{"formula": "a free-standing (110) film of 10 cation layers cut from zinc blende (F-43m) ZnO", "case": "indexed on a 4.5 × 4.5 × 4.5 Å cell, 2×2 cell, with 6 H2O taken up on each face per 58 Å² cell", "xc": "r2SCAN+rVV10", "remark": "not checked against measurements", "mean metal–ligand bond length of surface H2O species attached to 1 metal centre [Å]": 2.36, "mean Bader charge of surface μ_1-H2O [e]": -0.02}